First-principles data

When V_O in low-density a-InGaZnO4 (4.75 g/cm³) (averaged over sites) is calculated with DD-PBE0 + transition-state theory with r2SCAN prefactors (remark: a learned potential made the glass; not checked against measurements), the log10 of the lowest-barrier hop's rate per second (charge +2, the vacancy moves, at 100 °C) is 3.1, the log10 of the lowest-barrier hop's rate per second (charge +2, the vacancy moves, at 250 °C) is 6.0 and the log10 of the lowest-barrier hop's rate per second (charge +2, the vacancy moves, at 400 °C) is 7.5.